{"formula": "Ag4SiGeTe6", "sg": "Cm, monoclinic", "xc": "SCAN", "remark": "doubtful: it includes the strain energy of another functional's geometry", "E_mix (ref. Ag2SiTe3 and Ag2GeTe3, both Cmc21) [meV per atom]": -0.239}